With vdW-DF2, we obtain for Y6LuGaO [F-43m] (remark: doubtful: it includes the strain energy of another functional's geometry) a ΔE_mix vs. Fm-3m Y6Ga2O and Fm-3m Y6Lu2O of 23.71 meV per atom.